{"compound": "m-HfO2", "system": "Mo at an interstitial site, charge -1, spin 1/2, about C1 symmetry, nucleus: O with 3 Hf at 2.12 to 2.14 Å and 1 Mo at 2.14 Å, 2.14 Å from the atom with the most spin", "method": "DD-PBE0 on HSE06 geometries", "Fermi contact hyperfine coupling a_iso of ¹⁷O [MHz]": -5.20, "uniaxial hyperfine constant b of the oxygen-17 nucleus (A∥ = a + 2b) [MHz]": -6.12, "¹⁷O quadrupolar coupling constant C_Q [MHz]": -1.88, "integrated spin magnetization in the atom's Voronoi volume [electrons]": 0.044}
{"compound": "alpha-quartz SiO2", "system": "Si-site B complexed with an O vacancy defect, charge 0, spin 1/2, about C1 symmetry, nucleus: O with 2 Si at 1.61 to 1.62 Å, 1.62 Å from the atom with the most spin, the lower in isotropic coupling's size of 2 such", "method": "r2SCAN on HSE06 geometries", "remark": "in a test radical the isotropic part was over 25% off the all-electron value", "Fermi contact hyperfine coupling a_iso of ¹⁷O [MHz]": -95.3, "uniaxial hyperfine constant b of the oxygen-17 nucleus (A∥ = a + 2b) [MHz]": -7.52}